DFT results

Crystal & Space group & System & Method & Remark & Result \\
\hline
WAlO4 & C2/m, no. 12 & - & HSE06 & - & theoretical widest gap near the Fermi level 2.343 eV; theoretical gap between filled and empty levels 2.343 eV \\
hexagonal yttrium indate & P63cm, no. 185 & Au_In, 1 in every 6 substituted & HSE06 & doubtful: it includes the strain energy of another functional's geometry & substitution energy 4.9 eV \\
Zr3TiCo4Ge4 & Cm, no. 8 & - & r²SCAN & - & density of states within about 0.4 eV of the Fermi level 0.740 states/eV per atom; energy of mixing from TiCoGe and ZrCoGe in the P63mc structure 3.313 meV/atom \\
(001) WMo2Si6 surface & Fmmm, no. 69 & 13.6-Å-thick slab & HSE12+SOC & doubtful: it includes the strain energy of another functional's geometry & surface energy 2.6 J/m² \\
BaNi3P2 & C2/m & (100) surface, 19.8 Å film & MS-B86bl & - & density of states within about 0.2 eV of the Fermi level 0.703 states/eV per atom \\
In3Se4 & R-3m, no. 166 & Ir_In (6-fold site), 1 in every 12 substituted & HSE06+D3(BJ) & - & density of states within about 0.4 eV of the Fermi level 0.192 states/eV per atom \\
ZrTiSn & P31m, no. 157 & Vac_Ti^{0}, 27-atom cell, μi = μi(pure element) & optB88-vdW & doubtful: it includes the strain energy of another functional's geometry & formation energy 1.4 eV \\
TaRu2Pt & P4/mmm, no. 123 & Vac_Pt^{0}, 32-atom cell, μi = μi(pure element) & PBEsol & - & formation energy 4.1 eV \\